First-principles data

Within hybrid DFT (HSE06), the platinum interstitial (Ptᵢ) in alpha-SnO [P4/nmm] is found to have a nearest-neighbor Pt-Sn distance (charge state 0) of 2.48 Å.